diamond cubic elemental silicon (Fd-3m, cubic), Mn_Si, charge 0, spin 3/2, about C3v symmetry, nucleus: Si with 4 Si at 2.33 to 2.36 Å, 3.96 Å from the atom with the most spin, mean of 3 alike by r2SCAN on HSE06 geometries (remark: may be spin-contaminated) -> net spin on the atom (in its Voronoi cell) 0.016 electrons